Q: What does r2SCAN give for orthorhombic Mg₂AuInS₄ (Pmn2₁)?
A: The calculated energy band gap is 1.64 eV.